1. Sn2TeSe (space group Pmc21): r2SCAN+rVV10 density 6.17 g/cm³, energy above competing phases 21 meV/atom, cohesive energy 3.39 eV/atom